clean AlN(10-10), surface Al atom (bonded to 3 N, and to N of the adsorbate; level with the adsorbate-free surface's top heavy atom; one of 2 alike) beside reacted HfCp(NMe2)3 (split into C9H17HfN2 (on Al and N) and C2H6N (on Al)), coverage 0.59 × 10¹⁴ cm⁻²
functional: r2SCAN+rVV10
remark: other products may be lower
shortest bond length Al-N: 1.84 Å
longest bond length Al-N: 1.91 Å
bond length Al-N (to the adsorbate): 1.95 Å